| crystal | space group | case | method | remark | result |
|---|---|---|---|---|---|
| C4H10N2O4 | P212121 | - | rVV10 | without LO-TO splitting | highest-frequency Γ mode without LO–TO splitting 3422 cm-1 |
| BClBrI | P2$_1$/m, monoclinic | -0.5% biaxial strain in the (010) plane | MGGAC | - | calculated smallest direct gap 4.533 eV |
| BaCeCo$_2$O$_6$ | P4/mmm, tetragonal | at 4 GPa | optPBE-vdW | doubtful | largest local magnetic moment (spin contribution) 0.079 μB |
| C$_6$H$_8$Al$_2$O$_4$ | P$\bar{1}$, triclinic | +2% uniaxial strain along [001] | rVV10 | - | E$_{strain}$ 0.092 meV/atom; σ$_{uniaxial}$ (tensile > 0) 0.140 GPa |
| La2Sc3LuO9 | P3m1 | - | SevenNet-0 (machine-learned potential) | - | volume per atom 13 Å3/atom |
| ReWS3Se | P3m1 | - | r²SCAN-L | - | total magnetic moment per atom 0.1 Bohr magnetons per atom |
| 1T-TiSe$_2$ | - | +1.5% uniaxial strain along [1-100] | r²SCAN+D3(BJ) | - | ⟨ε$_⊥$⟩ -0.371 % |
| EuCu$_2$Si$_2$ | I4/mmm, tetragonal | - | rMS-RPBEl | - | near-Fermi-level density of states (DOS, window half-width ≈ 0.2 eV) 1.224 states/eV per atom; spin polarization near the Fermi level 75.15 %; largest local magnetic moment (spin contribution) 6.431 μB |
| Ga$_3$Cu$_3$SeS$_5$ | P31m, trigonal | - | GGA-PBEsol | - | near-Fermi-level density of states (DOS, window half-width ≈ 0.4 eV) 0.212 states/eV per atom |
| V$_2$GaS$_4$ | I4$_1$/amd, tetragonal | - | GGA-PBEsol | - | total magnetic moment per atom 0.0 Bohr magnetons per atom |
| CrGaB$_2$O$_6$ | R$\bar{3}$, rhombohedral | +0.75% uniaxial strain along [0001] | PET-OMat-S (machine-learned potential) | - | volume per atom 9 Å3/atom |
| ZrScC$_4$ | P6/mmm, hexagonal | - | BEEF-vdW | - | volume per atom 9 Å3/atom |
| C$_4$H$_{12}$F$_4$O$_2$Se$_2$Sn$_2$ | P$\bar{1}$, triclinic | at 4 GPa | HSE06+D3(BJ) | - | calculated smallest direct gap 4.737 eV |
| In$_5$AlP$_6$ | Pm, monoclinic | +2.25% biaxial strain in the (010) plane, other dimensions held | GGA-PBEsol | - | hole effective mass m$_h$* harmonically averaged over directions 0.129 m_e; E$_{strain}$ 12.12 meV/atom; avg. in-plane stress (+ = tension) 3.385 GPa |
| PdNb$_2$S$_6$ | - | sheet | r²SCAN | - | near-Fermi-level density of states (DOS, window half-width ≈ 0.2 eV) 0.135 states/eV per atom |
| FeSn$_4$ | P4/mcc, tetragonal | - | GGA-PBEsol | - | volume per atom 22 Å3/atom |
| KAu2P | I-42d | -0.75% biaxial strain in the (001) plane | DFT-LDA | - | calculated band-gap energy 0.8 eV |
| Li$_2$CdGe | Fm$\bar{3}$m, cubic | - | rVV10 | - | volume per atom 17 Å3/atom |
| BaCuSO | Pmmm, orthorhombic | +1.5% uniaxial strain along [001] | r²SCAN | - | lattice parameter along the a axis 4.107 Å; b 4.344 Å; unit-cell parameter c 4.518 Å; calculated density 5.128 g/cm³; avg. NN distance r$_{NN}$ 2.398 Å; smallest first-neighbour distance of sulfur 2.172 Å |
| ordered CdS0.2Se0.2Te0.6 | Cm | - | BEEF-vdW | - | hole effective mass m$_h$* harmonically averaged over directions 0.434 m_e |
| ZrPtNi3Pd | Cm | Cm order with 42% unlike pairs | DFT-LDA | - | near-Fermi-level density of states (DOS, window half-width ≈ 0.4 eV) 1.089 states/eV per atom |
| Mg$_2$Cd$_3$S$_4$Se | I$\bar{4}$m2, tetragonal | on the lattice of Mg2Zn3S4Se | HSE | - | calculated smallest direct gap 3.211 eV |
| Al$_2$B$_2$P$_3$As | P3m1, trigonal | - | r²SCAN+SOC | - | ΔE$_f$ -0.2 eV per atom |
| Li$_2$CdSiS$_4$ | I$\bar{4}$2m, tetragonal | - | GGA-PBEsol | - | elastic stiffness constant C$_{33}$ 52.75 GPa; elastic stiffness constant C$_{44}$ 20.53 GPa; Poisson's ratio ν$_H$ in the Hill approximation 0.321; polycrystalline longitudinal elastic wave velocity v$_l$ 4.922 km s⁻¹; transverse sound velocity v$_t$ of the polycrystalline aggregate 2.526 km s⁻¹; θ$_D$ from the mean sound velocity 309.6 K |
| Sr2Ga2Bi | Cmmm | +3% biaxial strain in the (001) plane, other dimensions held | MACE-MPA-0 (machine-learned potential) | - | E$_{strain}$ 11.86 meV/atom; avg. in-plane stress (+ = tension) 1.915 GPa |
| CsKNb$_2$O$_6$ | Amm2, orthorhombic | - | rSCAN | doubtful: it includes the strain energy of another functional's geometry | ΔE$_f$ -2.7 eV per atom |
| Au3Ag4Cu2Bi3 | P3m1 | - | r²SCAN+D3(BJ) | doubtful | near-Fermi-level density of states (DOS, window half-width ≈ 0.4 eV) 0.277 states/eV per atom |
| ZrTe$_2$ | P6$_3$mc, hexagonal | - | rev-vdW-DF2 | - | near-Fermi-level density of states (DOS, window half-width ≈ 0.2 eV) 0.351 states/eV per atom; arithmetic mean of the Voigt and Reuss shear moduli 16.17 GPa; polycrystalline Young's modulus (Hill) 40.40 GPa; elastic stiffness constant C$_{11}$ 66.02 GPa; elastic stiffness constant C$_{12}$ 14.91 GPa; elastic stiffness constant C$_{13}$ 11.98 GPa |
| Ru4NiAl5 | C2/m | - | r²SCAN | - | K$_0$ 211 GPa |
| SnSb$_4$Te$_7$ | P$\bar{3}$m1, trigonal | - | vdW-DF2 | doubtful: the gap is so narrow that the bands may be inverted | hole effective mass m$_h$* harmonically averaged over directions 0.148 m_e |
| La$_2$FeAlSe$_6$ | Fm$\bar{3}$m, cubic | - | r²SCAN | - | total magnetic moment per atom 0.4 Bohr magnetons per atom |
| ordered Sn$_{0.75}$Ge$_{0.25}$O$_2$ | C222, orthorhombic | - | BLYP | - | m$_e$* 0.24 m_e |